DFT results

- Y2Te3 (100) [Fddd, #70], 8.6 Å thick film: SevenNet-l3i5 (machine-learned potential) surface formation energy 0.64 J m-2
- Ba2NF [R-3m], (10-10) surface, 5.7 Å film: r2SCAN+D3(BJ) surface formation energy 0.72 J m-2
- Cu3Au2 (0001) [R-3m, #166], 3.6 Å thick film: r2SCAN+rVV10 surface formation energy 1.66 J m-2 [measured: Cu0.6Au0.4 (alloy): mean surface energy 0.93 J/m² (1123 K)]
- In5PAs3Sb (010) [Imm2, #44], 8.7 Å thick film: TM (remark: doubtful: it includes the strain energy of another functional's geometry) surface formation energy 0.54 J m-2